With rev-vdW-DF2, we obtain for CH3CH2CH2* dissociation to CH3CH2CH* + H* at the (10-11) surface of ruthenium a C-H distance in the transition state (breaking bond) of 1.50 Å, a magnitude of the transition state's imaginary frequency (rigid slab) of 801 cm-1, a net Bader charge on the adsorbate in the transition state of -0.34 e and a zero-point correction to the forward barrier of -0.11 eV.

Calculations on CH3CCHC(CH2)O* dissociation to CH2CCHC(CH2)O* + H* at the (110) surface of molybdenum with rev-vdW-DF2 yield a C-H distance in the transition state (breaking bond) of 1.61 Å, a magnitude of the transition state's imaginary frequency (rigid slab) of 965 cm-1, a net Bader charge on the adsorbate in the transition state of -1.90 e and a zero-point correction to the forward barrier of -0.15 eV.